DFT results

P in a void of the film (site 2, with 1 Ti and 4 Si as neighbours) at a contact of amorphous Ti0.50Si0.50 on Si, sample 1; HSE06 with spin–orbit coupling; E_seg relative to the bulk -0.768 eV; electron barrier height shift 0.106 eV
In for Si in the film (site 10, with 4 Ti and 3 Si as neighbours) at a contact of amorphous Ti0.50Si0.50 on Si, wide sample 10; a tunnelling model on r2SCAN (our DFT code, unrelaxed); log10 of the specific contact resistance in Ω cm² -8.94
chemisorbed oxygen on Pt(111) dosed at 600 K with 300 L of O2; r2SCAN (VASP); E_ads of the last O atoms -1.16 eV; mean ΔE_ads per adsorbed O atom -1.16 eV
10-fold supercell of a Σ = 3 (111) boundary in copper (form II) with oxygen occupying interstice 1; PET-MAD (a learned potential, grain ang: 18, relaxed ang: 12); segregation energy per defect -0.262 eV; interfacial energy of the grain boundary 0.00306 J/m²; excess volume 0.121 Å
O* on the Pt(111)-supported Mo monolayer with -2.5% applied strain; PET-MAD (a learned potential); adsorption energy E_ads of O at 1/4 monolayer -4.94 eV; O adsorption energy (θ = 1/4 → 1/2 ML) -5.18 eV; incremental adsorption energy of O from 1/2 to 1 ML coverage -4.58 eV; ν(O–surface) at 1/4 ML coverage 513 1/cm
the insertion of In(CH3) into H3Si-Cl; OrbMol (a learned potential, on PBE0 structures); binding energy (BE) of the intermediate complex 14.54 kJ mol⁻¹; E(TS) − E(separated reactants) for insertion 64.01 kJ mol⁻¹; ΔEr -70.33 kJ mol⁻¹
a Σ9(114) grain boundary in Mo with S in hole 1, in a 2-fold cell; LDA (CP2K, on a learned potential's structure); area-specific resistance 0.9728 fΩ m²
Σ9(221) interface in a bicrystal of molybdenum; LDA (CP2K, unrelaxed, basis: double-ζ polarised, mesh ang: 28, transmission mesh ang: 130); area-specific resistance 0.8859 fΩ m²
H hopping along Si³⁺-Si³⁺-O at a Si(110)/SiO2 interface, model H (entry 10: Si-Si 2.32 Å, Si-O-Si 122°) at +3.0% strain; PET-MAD (a learned potential); ΔE of the hop -1.03 eV; energy barrier for the hop 2.11 eV
S-doped Cu Σ7(123) grain boundary (interstitial site 2); PET-MAD (a learned potential); segregation energy per defect -0.665 eV; interfacial energy of the grain boundary 0.478 J/m²; excess volume 0.867 Å
oxygen on Nb(110) at +3% strain; HSE06 (VASP, free layers: 2, layers: 4); adsorption energy E_ads of O at 1/4 monolayer -5.15 eV; change in work function at a coverage of 1/4 monolayer -0.23 eV
oxygen chemisorbed on a one-atom-thick palladium overlayer on the (111) face of platinum; PET-MAD (a learned potential); adsorption energy E_ads of O at 1/4 monolayer -2.36 eV; O adsorption energy (θ = 1/4 → 1/2 ML) -1.67 eV; incremental adsorption energy of O from 1/2 to 1 ML coverage -0.3 eV; ν(O–surface) at 1/4 ML coverage 474 1/cm